Calculations on P at the C position complexed with the C self-interstitial in 4H-SiC (C k-site, spin moment 0 μB at q = +3, 1 μB at q = +2, not the ground-state structure at q = +3 but a metastable one) with DD-r2SCAN (remark: it has rearranged away from the named sites; the pair isn't bound at some charges) yield a configuration coordinate displacement ΔQ for the +3/+2 transition of 3.89 amu^½ Å and a maximum ionic displacement between the +3 and +2 charge states of 0.83 Å.
With r2SCAN+rVV10//rev-vdW-DF2, we obtain for Ni(CH2CHCH2)2* dissociation to Ni(CH2CHCH2)(CH2CCH2)* + H* on the (111) face of Si-terminated NiSi2 carrying 5.2 CH2CHCH2 per nm² (1.15 nm² of surface per periodic cell) (remark: the same calculation in rev-vdW-DF2 missed its lab check on clean surfaces' barriers; the surface itself rearranges; it may split as it lands; the layer has a lower arrangement that the search missed; the search may have missed a lower arrangement of the layer) an activation energy (Ea) relative to the adsorbed reactant state of 2.37 eV.
Calculations on Mn at the Ti position in tetragonal SrTiO3 (spin magnetic moments of 4 and 5 μB in charge states -1 and -2, respectively) with DFT (r2SCAN) (remark: one charge would lose its carrier to a band; depends on the cell's size; may include a distortion of the host itself; from an extrapolated curve; such values missed their lab check) yield an E(q = -2, Req of q = -1) − E(q = -2, Req of q = -2) of 1.01 eV and a Huang–Rhys factor S for relaxation in charge state -2 from the geometry of charge state -1 of 46.
Calculations on polar orthorhombic (Pca21) HfO2 with Mg on 3.12% of the cation sites and Nb on 6.25% of the cation sites (σ = 0, one Hf29Nb2MgO64 SQS supercell, coherent polarization reversal with polar/spacer layer exchange) with DFT (r2SCAN) (remark: not checked against measurements; another path to the same state is lower) yield a polarisation switching barrier of 52.9 meV per formula unit.
Calculations on an O atom (neighbours Zn at 1.89 Å (which has 2 O), Zn at 2.00 Å (4 O), Zn at 2.02 Å (4 O), Zn at 2.04 Å (4 O); 3.28 Å from the defect) at an O vacancy holding one H (charge 0; as H on metal; the missing O was bonded to 4 Zn; nearest metals Zn at 1.9 Å, Zn at 2.0 Å, Zn at 2.1 Å, Zn at 2.4 Å and Zn at 3.6 Å) in amorphous ternary oxide containing gallium and zinc in a mole ratio of 1 to 5 with LAK on r2SCAN geometries (remark: not checked against measurements; a learned potential made the glass; this form is never the stable one in HSE06) yield a contact hyperfine parameter for O-17 of -40.8 MHz, a smallest-magnitude principal component of the oxygen-17 hyperfine interaction of -31.3 MHz, a ¹⁷O hyperfine tensor eigenvalue of second-largest magnitude of -31.6 MHz and a ¹⁷O hyperfine tensor eigenvalue of greatest magnitude of -59.6 MHz.
With ωB97M-V//ωB97X-D3(BJ), we obtain for gaseous CoCp(CO)(NMe3) (name: carbonyl(cyclopentadienyl)(trimethylamine)cobalt) (remark: not checked against measurements; a ground state's spin is unsure) an IE_v of 6.13 eV and an IP_ad of 5.66 eV.
Calculations on an interstitial H atom complexed with the O self-interstitial in baddeleyite-type HfO2 (spin-polarized, total moment 1 μB at charge state +2 and 0 μB at charge state +1, not the lowest-energy structure but a metastable one at charge state +1) with HISS (remark: the pair isn't bound at some charges; one charge is only metastable; the host also self-traps holes; such values missed their lab check) yield a vertical photoionization energy for hole emission from charge state +2 of 3.06 eV.
Calculations on an ordered monolayer of the thiol C6H6S (R-SH → RS* + H*, R = phenyl, H* on a surface anion) on rutile SnO2, clean (110) surface (molecular coverage 2.33 nm⁻², 1 per periodic cell) with r2SCAN+rVV10 on rev-vdW-DF2 geometries (remark: this kind of calculation missed its lab check; sensitive to the slab's thickness; such changes were mostly too negative) yield a ΔΦ (vacuum level shift, no band bending) of -0.98 eV.
Calculations on the band of the scissor of NH2 bonded to Si (4 modes per cell) at the reacting site after the step N-H* + HfI4 → N-HfI3* + HI on (0001) surface of β-Si3N4 bearing 6.0 NH2 and 6.0 NH per square nanometer (cell covering 1.5 square nanometres) with DFT-PBEsol (remark: not checked against measurements; the product may have lower forms; rough, from few k-points) yield an infrared intensity per cell, sum of the two in-plane polarizations of 140 km/mol.
With optB88-vdW//rev-vdW-DF2, we obtain for the reaction MoO2Br2(g) + 9/2 N2H4(g) → MoN(s) + Br2(g) + 7 H2(g) + 4 N2(g) + 2 H2O(g) (remark: this method missed its lab check, putting depositions too far uphill) a ΔE_rxn (electronic) of -0.87 eV, a Gibbs free energy change at 200 °C for gaseous reactants and products each at 1 bar of -7.68 eV, a Gibbs free energy change at 300 °C for gaseous reactants and products each at 1 bar of -8.72 eV and a Gibbs free energy change at 400 °C for gaseous reactants and products each at 1 bar of -9.78 eV.
Calculations on an O atom (bonded to 2 Ga and 1 Zn at 1.88 to 1.90 Å) in amorphous Ga-Zn oxide (Ga:Zn = 2:1) (defect-free, quenched sample 5) with LAK on r2SCAN geometries (remark: such values missed their lab check; a learned potential made the glass) yield a ¹⁷O quadrupolar coupling constant C_Q of 4.82 MHz.
With DD-PBE0 on HSE06 geometries, we obtain for Sc at the Hf position complexed with Y at the Hf position in HfZrO4 (Pc, No. 7) (spin-1/2 center of approximate C1 symmetry in the -1 charge state, polar o-phase, Hf and Zr ordered on alternate (001) planes) (remark: this charge is never the stable one) a summed spin population Σρ(Hf) of 0.00 electrons, a summed spin population Σρ(O) of 1.03 electrons, a summed spin population Σρ(Sc) of -0.02 electrons, a summed spin population Σρ(Y) of 0.01 electrons and a summed spin population Σρ(Zr) of -0.01 electrons.